Simulation summary

clean Co(0001) surface, surface Co atom (bonded to H and 9 Co; level with the adsorbate-free surface's top heavy atom; one of 3 alike) beside reacted HI (split into I (on Co) and H (on Co)), coverage 1.19 × 10¹⁴ cm⁻² by PBEsol ΔSCF on r²SCAN+rVV10 geometries (remark: its lab check passed, but had no case like this; other products may be lower; about the mean of a spin-split line) → Co 2p3/2 chemical shift referenced to the substrate's own Co 2p3/2 line -0.16 eV